formula	symmetry	method	result
Ba2In6Sn3	P-62m	DFT (r2SCAN)	volume 31.6 Å³/atom
Sr2ZrNbO6	Fm-3m	DFT (r2SCAN)	interband ε2 (0.5 eV) 0.46; interband ε2 (0.75 eV) 0.12; interband ε2 (1 eV) 0.04; interband ε2 (1.25 eV) 0.02; interband ε2 (1.5 eV) 0.01; interband ε2 (2 eV) 0.00